{"formula": "Ru", "sg": "P63/mmc", "case": "interstitial B at the coherent twin boundary on (10-12)", "xc": "PBEsol on r2SCAN geometries", "remark": "not checked against measurements; may be too low, as whole planes slid", "segregation energy (on the lowest site in the fault, negative if bound) [eV]": -1.022}
{"formula": "CoSi(100) slab with one C atom substituted at the Si site 3.0 Å below its Co/Si-terminated surface", "case": "C moves off-site on relaxation", "xc": "BEEF-vdW on rescaled rev-vdW-DF2 geometries", "remark": "the same calculation in rev-vdW-DF2 missed its lab check on pure metals", "segregation energy (from the like site 4.4 Å deep, negative if this site is favored) [eV]": -0.09}
{"formula": "AlN (aluminum nitride)", "sg": "P63mc", "case": "Sb substituting for Al at the I2 intrinsic stacking fault on (0001), q = 0", "xc": "DFT (r2SCAN)", "remark": "not checked against measurements; a lower structure may be missing", "segregation energy (on the site nearest the fault plane, negative if bound) [eV]": -0.449, "change in the fault energy per 1% of sites (estimated for a dilute random solution) [mJ/m²]": -4.7}
{"formula": "Sb substituting for one Ta atom at a depth of 1.2 Å in Si-terminated TaSi2(10-12)", "case": "Sb moves off-site on relaxation", "xc": "rev-vdW-DF2", "remark": "this method missed its lab check on pure metals; reference state: metastable, as a structure with a displaced host atom lies lower", "segregation energy (from the like site 4.2 Å deep, negative if this site is favored) [eV]": -3.46}
{"formula": "BN (boron nitride)", "sg": "F-43m", "case": "Cd substituting for B at the (111) coherent twin boundary, rotation twin, q = -1", "xc": "PBEsol on r2SCAN geometries", "remark": "not checked against measurements", "segregation energy (on the site nearest the fault plane, negative if bound, from the side of the polar fault on which the guest's energy is lower) [eV]": -0.201, "segregation energy (on the lowest site near the fault, negative if bound, from the side of the polar fault on which the guest's energy is lower) [eV]": -0.276}
{"formula": "SiC (silicon carbide)", "sg": "P63mc", "case": "Pb occupying the Si lattice site at a (4,4)-type quadruple Shockley fault lying in the (0001) plane, polytype 4H, Zhdanov numbers along the outward normal of the Si face, net charge 0", "xc": "HSE06 on r2SCAN geometries (VASP)", "remark": "not checked against measurements", "segregation energy (on the site nearest the fault plane, negative if bound, from the bulk's hexagonal site) [eV]": -0.005}
{"formula": "InAs (indium arsenide)", "sg": "F-43m", "case": "substitutional Te on the As site at the (111) intrinsic stacking fault, q = +1", "xc": "r2SCAN (VASP)", "remark": "not checked against measurements; uncertain by about 0.005 eV from the potential step across the fault", "segregation energy (on the site nearest the fault plane, negative if bound, from the side of the polar fault on which the guest's energy is lower) [eV]": -0.005, "segregation energy (on the lowest site near the fault, negative if bound, from the side of the polar fault on which the guest's energy is lower) [eV]": -0.010}
{"formula": "Ta (tantalum)", "sg": "Im-3m", "case": "Ca replacing Ta at the peak of the γ-surface path for a 1/2[1-11] displacement on (110)", "xc": "RPBE on r2SCAN geometries", "remark": "not checked against measurements", "segregation energy (on the site nearest the fault plane, negative if bound) [eV]": -0.539}
{"formula": "GaN (gallium nitride)", "sg": "F-43m", "case": "substitutional Sc on the Ga site at the (111) intrinsic stacking fault, q = 0", "xc": "PBEsol on r2SCAN geometries", "remark": "not checked against measurements", "segregation energy (on the site nearest the fault plane, negative if bound) [eV]": -0.089}
{"formula": "Mo (molybdenum)", "sg": "Im-3m", "case": "Li substituting for Mo at the (112) coherent twin boundary", "xc": "RPBE on r2SCAN geometries", "remark": "not checked against measurements; the reference site may not be converged", "segregation energy (on the site nearest the fault plane, negative if bound) [eV]": 0.134, "segregation energy (on the lowest site near the fault, negative if bound) [eV]": -0.082}
{"formula": "HfN (hafnium nitride)", "sg": "Fm-3m", "case": "Mn substituting for Hf at the cation-centred (111) coherent twin boundary", "xc": "RPBE on r2SCAN geometries", "remark": "not checked against measurements", "segregation energy (on the site nearest the fault plane, negative if bound) [eV]": 0.404, "segregation energy (on the lowest site near the fault, negative if bound) [eV]": 0.046}
{"formula": "Si (silicon)", "sg": "Fd-3m", "case": "substitutional Sc on the Si site at the (111) intrinsic stacking fault, q = -1", "xc": "PBEsol on rescaled r2SCAN geometries (VASP)", "remark": "not checked against measurements", "segregation energy (on the site nearest the fault plane, negative if bound) [eV]": -0.137}